{"compound": "TaNbO5", "space_group": "Pnma", "method": "DD-r²SCANH with spin-orbit coupling", "computed energy gap [eV]": 4.99}